zinc-blende gallium monophosphide (space group F-43m), Ru$_{Ga}$, charge +1 by r2SCAN => Ru–P interatomic distance (4 closest P neighbours) 2.27 Å, Ru–P stretching force constant for the 4 nearest P neighbors 10.0 eV/Å²